rev-vdW-DF2 gives an ordered monolayer of the thiol C12H26S (R-SH → RS* + ½ H2, R = dodecyl) on Pt(111) (clean surface) (remark: this kind of calculation missed its lab check) a coverage Γ of lowest E per molecule (tested at 3.75, 4.28 and 5) of 3.75 molecules/nm².
r2SCAN+rVV10 on rev-vdW-DF2 geometries gives an ordered monolayer of the thiol C12H23F3S (R-SH → RS* + H*, R = 12,12,12-trifluorododecyl, H* on a surface anion) on bare m-HfO2(001) surface (remark: this kind of calculation missed its lab check; at one density or more, includes a rearrangement of the surface) an energetically most favourable coverage on a per-molecule basis, of 2.53 and 3.79 of 2.53 molecules/nm².
BEEF-vdW on rev-vdW-DF2 geometries gives an ordered monolayer of the alcohol C4H10O (R-OH → RO* + ½ H2, R = butyl) on Co(0001) (clean surface) (remark: this kind of calculation missed its lab check) a coverage Γ of lowest E per molecule (tested at 3.81, 4.76 and 5.44) of 3.81 molecules/nm².
rev-vdW-DF2 gives an ordered monolayer of the amine C6H7N (R-NH2 → RNH2*, R = phenyl) on W(110) (clean surface) (remark: this kind of calculation missed its lab check) a coverage Γ of lowest E per molecule (tested at 3.54, 4.04 and 4.72) of 4.04 molecules/nm².